At the RPBE on rescaled r²SCAN geometries level, brittle cleavage along a (001) sheet of Si solutes occupying Mo lattice sites in MoSi₂ (I4/mmm) (C11b structure, 2.44 Si/nm² or 1 Si per 4 primitive surface cells, neutral cell, separation across a 1.33 Å gap, both halves Si-terminated) (remark: not checked against measurements) shows a change in the relaxed work of separation per Si atom (its segregation energy from the crystal to the new surface, negative if it embrittles) of -2.65 eV, a relative change in the relaxed work of separation (from the pure crystal's) of -23.4 % and a relaxed work of separation (both faces together) of 3.33 J/m².